r2SCAN gives tetraindium tritelluride in Pnnm, No. 58 (-3% (100) biaxial strain) a maximum first-shell In–neighbour separation r_max of 3.485 Å and a perpendicular strain ε_⊥ along the (100) normal of 1.686 %.